Calculated properties

1. surface-hydroxylated hexagonal La₂O₃(0001) with a rearranged, OH-bearing structure, after adsorption of 5.0 × 10¹⁴ HCl molecules/cm², removal of one surface atom as H2O(g), surface area of 1.20 nm² per cell: HSE06//r²SCAN+rVV10 (remark: not checked against measurements; a rebuilt layer, which a real surface needn't reach; an upper bound) minimum removal energy over the sites sampled, any ligands coming from the surface 1.53 eV
2. Pbcn HfO₂ (010) slab in vacuum (6 cation layers), reference cell for hkl: 4.9 × 5.7 × 5.2 Å, adsorbate loading per face: 1 H₂O per 25 Å²: PBEsol on r²SCAN+rVV10 geometries (remark: the same calculation in r2SCAN+rVV10 missed its lab check; it may have no barrier to the lower form; only metastable) surface energy (mean of both faces, relative to the crystal and free H2O at 0 K) 0.53 J/m^2, average adsorption energy E_ads per H₂O molecule, referenced to the clean slab (negative if favourable) -1.421 eV
3. NH₂/NH-terminated β-Si₃N₄(0001) (6.0 NH₂ nm⁻², 6.0 NH nm⁻²), band of the symmetric C-H stretch of CH3 bonded to C (2 modes per cell) at the reacting site after the step Ru(dmbd)(CO)3 → Ru(dmbd)(CO)2* + CO (dmbd = 2,3-dimethylbutadiene), in-plane cell area of 1.5 nm²: r²SCAN+rVV10 (remark: such values missed their lab check in r2SCAN+rVV10; the product may have lower forms) lower end of the band's harmonic frequency range 2999 cm⁻¹, upper end of the band's harmonic frequency range 3004 cm⁻¹
4. amorphous Al2O3 on amorphous InGaZn4O7, O atom (bonded to 2 Al at 1.73 Å and 1 Zn at 1.94 Å; bonded to the added Zn; 3.7 Å into the amorphous Al2O3 from the interface) at Zn on Al's site (charge -1; 5.2 Å into the amorphous Al2O3 from the interface) in a stack: r²SCAN ΔSCF on HSE06 geometries (remark: atoms' shifts narrowly missed their lab check; one small model of the interface) O 1s CLS vs. mean BE inside defect-free a-Al₂O₃ -0.68 eV
5. Zn₂SnO₄ (P₄₁₂₂) doped with 3.1×10^21 cm^-3 F on O sites (6.25% substitution), ordered neutral dopants, site coordinated by 3 Zn + 1 Sn, undoped-host r2SCAN lattice, point symmetry 1, no SOC: HSE06 on r²SCAN geometries (remark: this method missed its lab check; another form is close in energy, and other methods may prefer it) Burstein–Moss shift ΔE_BM (undoped host, rigid bands, same electron concentration) 1.940 eV, optical mass for the same number of electrons added to the frozen bands of the undoped host 0.567 m_e, unscreened ħω_p (undoped host, rigid bands, same electron concentration) 2.74 eV
6. α-Al₂O₃ [R-3c, No. 167], Nb replacing Al, total magnetization (μB): 1 for q = +1, 2 for q = 0: HISS (remark: such values missed their lab check) E(q = +1, R_eq of q = 0) − E(q = +1, R_eq of q = +1) 1.23 eV, Huang–Rhys S of the final charge state +1 after a vertical transition at the geometry of charge state 0 15, accepting-mode phonon energy ħΩ for charge state +1, along the +1/0 configuration coordinate 75 meV, E(q = 0, R_eq of q = +1) − E(q = 0, R_eq of q = 0) 1.26 eV, Huang–Rhys S of the final charge state 0 after a vertical transition at the geometry of charge state +1 16, accepting-mode phonon energy ħΩ for charge state 0, along the +1/0 configuration coordinate 72 meV
7. single tungsten adatom on Ru(0001) whose surface layer is a quarter Zn: DFT (PBEsol) (remark: the added element's arrangement is assumed) adatom–Ru bond length (shortest) at the lowest-barrier diffusion transition state 2.19 Å, transition-state height above the clean surface's topmost atom, for the lowest-barrier hop 1.42 Å, Bader charge in the transition state (TS) of the easiest hop 0.42 e, unsigned Hirshfeld spin moment of the adatom in the transition state for the easiest hop 0.00 μB
8. short-circuited Mo(110)/wurtzite Al₀.₆₇Sc₀.₃₃N(0001)/Mo(110) capacitor, 8 cation planes thick, ordered alloy with zigzag chains of the rarer cation, bcc Mo strained to fit the film, single domain, with Ga in place of all the outermost cations at its top interface, polarized away from the top interface: r²SCAN+rVV10 (remark: not checked against measurements; an interface reacted) out-of-plane polarization ratio P_mid-film/P_bulk 106 %
9. IrF₆* → IrF₅* + F* on Al-precovered Al/Ir-terminated IrAl(110) (3.9 Al/nm²), in-plane cell area 1.02 nm²: rev-vdW-DF2 (remark: this method missed its lab check on clean surfaces' barriers; only an estimate, as no saddle converged; the top lies below the separated reactants or products) transition-state energy referenced to the vapor-phase reactant -7.83 eV
10. (10-10) surface of AlN with one NH₂ group bonded to each outermost aluminum and one hydrogen atom to each outermost nitrogen, band of the symmetric N-H stretch of hydrogen-bonded NH2 bonded to Al (2 modes per cell) at the reacting site after the step N-H* + N-Hf(NH2)3* → (N)2Hf(NH2)2* + NH3 (earlier: HfCl4 binds at N-H and loses Cl as HCl, then NH3 replaces the grafted group's Cl with NH2, releasing HCl (three times)), in-plane cell area of 0.9 nm²: r²SCAN+rVV10 (remark: not checked against measurements; the product may have lower forms) per-cell infrared absorption intensity for light polarized normal to the surface 16 km/mol
11. Si(100)-2×1 saturated with one NH₂ and one H per dimer (NH₂ groups aligned on one side of the row), band of the antisymmetric C-H stretch of CH3 bonded to C (6 modes per cell) at the reacting site after the step N-H* + Hf(NEtMe)4 → N-Hf(NEtMe)3* + HNEtMe, in-plane cell area of 1.2 nm²: DFT (PBEsol) (remark: the product may have lower forms) average length of the stretching bonds 1.104 Å
12. SiO₂ (amorphous, surface OH: 4.1 nm⁻²), band of the O-H stretch of OH bonded to Si (one mode per cell) at the reacting site before the step O-H* + O-Hf(OH)3* → (O)2Hf(OH)2* + H2O (earlier: HfCl4 binds at O-H and loses Cl as HCl, then H2O replaces the grafted group's Cl with OH, releasing HCl (three times)), in-plane cell area of 1.5 nm²: rev-vdW-DF2 (remark: such values missed their lab check in r2SCAN+rVV10; one small patch, and a learned potential made the glass) harmonic vibrational frequency 3705 cm⁻¹
13. unfunctionalized ZrN(100), ordered monolayer of the thiol C4H10S (R-SH → RS* + ½ H2, R = butyl), molecules packed at 4.77 per nm², 1 to a cell: rev-vdW-DF2 (remark: this kind of calculation missed its lab check) d_SAM (top uncoated-surface atom to top adsorbate atom, excl. H) 6.7 Å
14. Ti(CH3)2Cp2 adsorbed on Si/Ti-terminated C54-TiSi2(131) (axes a < b < c): detailed balance with unit sticking on r²SCAN+rVV10//rev-vdW-DF2 (remark: the same calculation in rev-vdW-DF2 missed its lab check on binding energies) log10 of the desorption rate constant in s⁻¹ at 200 °C -2.7, log10 of the desorption rate constant in s⁻¹ at 300 °C 0.9, log10 of the desorption rate constant in s⁻¹ at 400 °C 3.4
15. Se-site-doped 2H-WSe₂ (P63/mmc) with an atomic ratio Br/(Se + Br) of 1% (3.2×10²⁰ cm⁻³), bulk layered material, ordered neutral dopants, lattice constants fixed at pristine r2SCAN+rVV10 values, SOC neglected: LAK on r²SCAN+rVV10 geometries (remark: not checked against measurements) energy of the lowest split conduction-band-edge level in the doped crystal relative to the undoped edge -0.064 eV, unfolding weight of the lowest-energy CBM sublevel 76 %, energy of the second-lowest split conduction-band-edge level in the doped crystal relative to the undoped edge 0.006 eV, spectral weight of the second-lowest CBM-derived level 14 %
16. a-Ga₂O₃:H_i: DFT (r2SCAN) (remark: a learned potential made the glass; the activation energy is too high, to judge by measurements) inter-sample standard deviation of the long-range activation barrier for migration from the deepest site, charge state +1 0.19 eV
17. formation of IrH₂Cl(PF₃)₃ from IrH(PF₃)₃ and HCl by gas-phase oxidative addition: ωB97M-V//ωB97X-D3(BJ) (remark: this method missed its lab check on transition metals' reaction enthalpies) ΔH of reaction at 298 K -120.3 kJ/mol, Gibbs free energy change for the reaction at 100 °C and 1 bar -62.5 kJ/mol, Gibbs free energy change for the reaction at 200 °C and 1 bar -46.4 kJ/mol, Gibbs free energy change for the reaction at 300 °C and 1 bar -30.2 kJ/mol, Gibbs free energy change for the reaction at 400 °C and 1 bar -14.0 kJ/mol
18. Al(C₂H₅)₃ on Al/Ni-terminated NiAl(110) + 3.0 Me-amd/nm² precoverage, 1.64 nm² cell, Me-amd: N,N'-dimethylacetamidinate: rev-vdW-DF2 total net Bader charge summed over the adsorbate atoms -0.02 e, Δφ on adsorption 0.05 eV, highest harmonic wavenumber of the adsorbate 2990 cm⁻¹
19. OH adsorbed on bare tetragonal W2N(001), of the β-Mo2N type, coverage 0.68 per nm², intact: r²SCAN+rVV10 (remark: this method missed its lab check; the clean slab may have lower forms; the surface is metastable, as it has a lower form; a bond of the surface opens) adsorption energy, defined as E(adsorbate/surface) − E(surface) − E(free adsorbate) -4.30 eV
20. HfZrO4 [Pc], Al on Hf's site next to N on O's site, polar orthorhombic phase, Hf and Zr in alternate (001) planes, charge +1, spin 1/2, on the O site with 2 Hf and 1 Zr at a mean 2.11 Å, about C1 symmetry: DD-PBE0 on HSE06 geometries total spin population on the Al atoms 0.00 electrons, total spin population on the Hf atoms 0.01 electrons, total spin population on the N atoms 0.80 electrons, total spin population on the O atoms 0.19 electrons, total spin population on the Zr atoms 0.00 electrons
21. subsurface interstitial F under the Si/Ti-terminated TiSi(210) surface, axes b < c < a, 1.0 F atoms/nm², most stable site up to 2.15 Å deep: RPBE on rescaled rev-vdW-DF2 geometries (remark: the same calculation in rev-vdW-DF2 missed its lab check on pure metals; a host atom moved far off its site) ΔE_abs(F) vs. HF(g) − ½ H₂(g) (< 0 exothermic) 1.78 eV, E_rel with respect to F_ads 3.08 eV
22. the aqueous equilibrium [HfF4(H2O)4] + F⁻ ⇌ [HfF5(H2O)2]⁻ + 2 H2O: ωB97M-V/SMD//B3LYP-D4 with 12 explicit outer waters (remark: this method missed its lab check; the method's mean absolute error on like measurements is 2.5 log units) log K for binding at 25 °C 5.3, standard Gibbs free energy of reaction at 25 °C -30.1 kJ/mol
23. Ni-Al compound Ni₂Al₃ [P-3m1, No. 164], iodine trapped by the nickel vacancy, I coordinated by 4 Ni and 5 Al, one Al displaced from its lattice site onto the Ni sublattice: DFT (r2SCAN) shortest I-Ni interatomic distance 2.42 Å, shortest I-Al interatomic distance 2.82 Å, distance from I to the nearest ideal Al lattice site (vacant) 0.29 Å
24. gaseous V(NH2)4, name: tetraamidovanadium: G0W0@ωB97X-D3(BJ)//ωB97X-D3(BJ) (remark: not checked against measurements) IE of occupied level 1, numbered from the top with degenerate levels merged 7.9 eV, IE of occupied level 2, numbered from the top with degenerate levels merged 9.0 eV, IE of occupied level 3, numbered from the top with degenerate levels merged 9.6 eV, IE of occupied level 4, numbered from the top with degenerate levels merged 10.2 eV, IE of occupied level 5, numbered from the top with degenerate levels merged 12.5 eV, IE of occupied level 6, numbered from the top with degenerate levels merged 12.8 eV